crystal, system, theory, remark, C_Q (e²qQ/h) of ¹⁷O [MHz], asymmetry parameter η of the electric field gradient tensor
a-InGaZnO4 at a low density of 5.24 g/cm³, "O atom (bonded to 2 In and 1 Ga; 2.95 Å from the defect) at an O vacancy holding two H (charge +2; as one H on metal and a hydroxyl; the missing O was bonded to 2 In and 2 Zn; nearest metals In at 2.0 Å, In at 2.2 Å, Zn at 2.2 Å, Zn at 2.3 Å and Ga at 3.4 Å)", r2SCAN, such values missed their lab check; a learned potential made the glass, 5.24, 0.41